Computed values

According to r²SCAN+rVV10, the etch step (*N)2(*NH)SiF + HF(g) + NH3(g) → (*N)(*NH)SiF2 + *NH + NH3(g) (HF breaking the Si-N back bond (to *N), with NH3 as the proton's relay) on amorphous Si3N4 with 4.3 NH2 and 4.3 NH per nm² (at the Si that starts bonded to F at 1.61, N at 1.70, N at 1.78 and N at 1.82 Å, whose 1.78 Å bond breaks, 1.16 nm² cell) (remark: not checked against measurements; a better way to the gas may need less; its edge-sharing tetrahedra may be unusually reactive; one patch of a glass that a learned potential made; one site of one small amorphous model; other bonds change too; the surface is metastable, as it has a lower form) has a desorption energy of the gaseous product of 0.26 eV.
According to RPBE//r²SCAN+rVV10, the etch step (*O)3SiF + HF(g) + HF(g) → (*O)2SiF2 + *OH + HF(g) (HF breaking the Si-O back bond, with a second HF as the proton's relay; once the site has reacted with 1 HF) on bare α-quartz SiO₂(0001) reconstructed into surface Si–O–Si bridges (1.44 nm² cell) (remark: not checked against measurements; a better way to the gas may need less) has a desorption energy of the gaseous product of 0.07 eV.